| crystal | system | functional | remark | solution energy (taking up NH3 and giving off H2O) [eV per N] |
|---|---|---|---|---|
| freestanding (111)-oriented Hf0.5Zr0.5O2 thin film 6 cation layers thick, cut from the ferroelectric orthorhombic Pca2_1 phase | polar axis c, Hf and Zr in alternate planes, with 1 × (OH⁻ added on the positive face and H⁺ added on the negative face), doped with 2 N for O and 1 O vacancy per 45 Å² cell, dopants in the outermost cation layer at the polarization's positive face | LDA on r2SCAN+rVV10 geometries | not checked against measurements; includes a lasting rearrangement of the host | 2.108 |